| formula | symmetry | system | theory | remark | ¹¹⁵In nuclear quadrupole coupling constant [MHz] | EFG asymmetry parameter η |
|---|---|---|---|---|---|---|
| bixbyite In2O3 | Ia-3, cubic | Hf(In)–O(i) pair, charge 0, spin 1/2, on the In site with 6 O at a mean 2.19 Å, about C1 symmetry, nucleus: In with 6 O at 2.12 to 2.27 Å, 2.58 Å from the atom with the most spin | HSE06 hybrid DFT | this charge is never the stable one; the sign means little, as η is near 1 | -158 | 0.99 |